KAuC2 (C2/m)
functional: revPBE0
theoretical band gap: 3.56 eV

intermetallic Sc4Au2AgGa(11-20) (R-3m), 7.1 Å thin film
functional: vdW-DF2
theoretical band gap: 0.00 eV

barium iron phosphide (BaFeP) (P4/nmm), (1 0 0) face, 5.7 Å thin film
functional: PBEsol
theoretical band gap: 0.00 eV

Cu2AgAuGa4O8 (C2/m)
functional: PBE0+SOC
theoretical band gap: 2.75 eV

aluminum gallium selenide (Al5GaSe6) (Cm)
functional: HSE06+D3(BJ)
theoretical band gap: 1.65 eV

intermetallic CrIr5(0 1 0) (Cmmm), 11.4 Å thin film
functional: HSE12
theoretical band gap: 0.00 eV

NiCu8 (I4/mmm)
functional: PBEsol+DMFT
theoretical band gap: 0.00 eV

K2OsO2Cl4 (I4/mmm)
functional: LDA
remark: doubtful: the cells may differ in a second way, such as a distortion that only some of them made, so their differences needn't come from the stated change
theoretical band gap: 1.67 eV

platinum tin molybdenum sulfide (PtSnMoS6) (C2)
functional: HSE06
theoretical band gap: 0.35 eV

Pb2GeSe3 (C2/m)
functional: OFR2
remark: doubtful: the gap is so narrow that the bands may be crossed or inverted
theoretical band gap: 0.14 eV

cesium potassium telluride (CsKTe3) (Cmc21)
functional: HSE06
theoretical band gap: 1.33 eV

AgAlTeSe (I212121)
functional: rSCAN
theoretical band gap: 1.15 eV

ordered ZnSe0.5Te0.5(1 1 0) (I-42d), 14.5 Å thin film
functional: HSE06
theoretical band gap: 2.52 eV
observed: bulk ZnSe0.5Te0.5 (alloy, F-43m): band gap = 2.3 eV

intermetallic Sc3Cu (Immm)
functional: PBEsol
theoretical band gap: 0.00 eV

scandium oxide (Sc2O) (I41/amd)
functional: HSE12s
theoretical band gap: 0.00 eV

YAsTe (Pnma), (001) surface, 6.0 Å film
functional: HSE06
theoretical band gap: 0.00 eV

intermetallic Ag7Cu2 (R-3)
functional: HSE06
theoretical band gap: 0.00 eV

Ba2SrCa (F-43m), (110) surface, 6.6 Å film
functional: PBEsol
theoretical band gap: 0.00 eV

intermetallic Ba2Mg6Sn3(10-10) (P-62m), 15.1 Å thin film
functional: HSE06
theoretical band gap: 0.00 eV

intermetallic Ta2Ni3Al (P63/mmc)
functional: HSE06
theoretical band gap: 0.00 eV

strontium nickel copper silicide (Sr2NiCu3Si2) (P3m1), (11-20) face, 4.1 Å thin film
functional: HSE03
theoretical band gap: 0.00 eV

intermetallic Mn5Co2(0 0 1) (C2/c), 12.4 Å thin film
functional: PBEsol
remark: doubtful
theoretical band gap: 0.00 eV

barium uranium copper oxide (Ba2UCuO6) (I4/m), (1 0 0) face, 11.4 Å thin film
functional: HSE06
theoretical band gap: 2.80 eV

Pb4SnSSe4(0 1 0) (C2/m), 4.3 Å thin film
functional: PBEsol
theoretical band gap: 1.35 eV

Ba2SH2(11-20) (P-3m1), 8.9 Å thin film
functional: HSE06
theoretical band gap: 3.32 eV

intermetallic Ta4MoCr(1 1 0) (P4/mmm), 11.2 Å thin film
functional: LDA
theoretical band gap: 0.00 eV

intermetallic NiTi(1 0 0) (Pnma), 10.2 Å thin film
functional: PBEsol
theoretical band gap: 0.00 eV
observed: bulk NiTi (austenite, Pm-3m): band gap = 0 eV (metallic, no gap)

LaZn2In (Pmma), (001) surface, 7.7 Å film
functional: LDA
theoretical band gap: 0.00 eV

Ba2Ga2Al2Se7S (Cm)
functional: HSE06
theoretical band gap: 2.97 eV

HfTiSSe3 (C2/m), isolated sheet, N = 2 layers
functional: r2SCAN+D3(BJ)
theoretical band gap: 0.19 eV

intermetallic Ga2Sn2Bi(1 0 0) (P4/mbm), 12.8 Å thin film
functional: MS1
theoretical band gap: 0.00 eV

intermetallic IrRh4, (110) thin film, ~8 Å thick ({210} of the parent cubic lattice), outermost Rh replaced by Pt
functional: HSE06
theoretical band gap: 0.00 eV